{"formula": "LiY2O2N", "sg": "P-3m1", "case": "face: (0 0 1)", "xc": "DFT (r2SCAN)", "contribution of {0001} to the surface area of the equilibrium crystal shape (ECS) [%]": 27}
{"formula": "orthorhombic SrSnO3(100) surface", "sg": "No. 62", "xc": "DFT (r2SCAN)", "surface energy [J m⁻²]": 1.41}